Crystal; Case; Theory; Remark; C_Q(¹⁷O) [MHz]
amorphous InGaZnO4 quenched at 270 K/ps; O atom (bonded to 1 Ga and 2 Zn at 1.81 to 2.02 Å), defect-free, quenched sample 5; r2SCAN with semicore states; "such values missed their lab check; a learned potential made the glass"; 4.34